First-principles data

Crystal  Symmetry  System  Theory  Remark  Result
Ba3ScPb2O9  P-3m1  Sb dopant on a Pb site (SbPb), site fraction 1/4  HSE06  doubtful: a missing or small moment may come from starting with too little spin, or none  density of states within about 0.4 eV of the Fermi energy 0.407 states/eV per atom
Pb3Cd3S5Se  P1  neutral S-site vacancy (VS) (site 1 of 5), 24-atom supercell, referenced to the pure elements  r²SCAN  -  E_form 2.77 eV
Co2PtTe6(11-20) surface  P-31m  d_slab = 6.7 Å  GGA-PBEsol  -  WF 4.89 eV
FeCoAs4  P2/m  -  r²SCAN  doubtful: the average over energy may be far from the value at the Fermi level itself, and can even change the other way  density of states within about 0.4 eV of the Fermi energy 0.204 states/eV per atom
Cd4S3Te  P-4m2  neutral Cd-site vacancy (VCd) (next to 2 S and 2 Te), calculated in a cell of 32 atoms  GGA-PBEsol  doubtful: the moment doesn't fit the electron count, so bands are partly filled on this k-mesh  net spin magnetic moment per cell 0.693 μ_B; maximum spin magnetic moment on a single atom 0.145 μ_B
La3IrPt2  C2/m  Zn dopant on a Pt site (ZnPt) (site 1 of 2), site fraction 1/12  optB88-vdW  -  density of states within about 0.4 eV of the Fermi energy 0.649 states/eV per atom
HgZn2S3  P3m1  (11-20) surface, 9.7 Å film  r²SCAN  -  conduction band minimum below the vacuum level 4.20 eV
MnGaGe  I4/mmm  -  MACE-MPA-0 (machine-learned potential)  -  Hill shear modulus 54.97 GPa; Young's modulus E in the Hill approximation 138.2 GPa; C11 151.1 GPa; C12 54.04 GPa; C13 57.33 GPa; C33 226.7 GPa
CuPbAsO4(001) surface  P-1  d_slab = 15.0 Å  r²SCAN  -  γ_surf 0.78 J/m2
Pb6S5Se  Pmmm  P dopant on a S site (PS) (site 3 of 3), site fraction 1/10  MACE-MPA-0 (machine-learned potential)  -  substitution energy E_sub 1.59 eV
LaCoNi  P-6m2  neutral Co on the Ni site (CoNi), calculated in a cell of 24 atoms  HSE06  -  density of states within about 0.4 eV of the Fermi energy 0.450 states/eV per atom; spin polarization near E_F -19.45 %; net spin magnetic moment per cell 14.89 μ_B; maximum spin magnetic moment on a single atom 1.936 μ_B
W2S3Te  C2/m  sheet, 2 layers  HISS  -  electron effective mass m* 0.39 m_e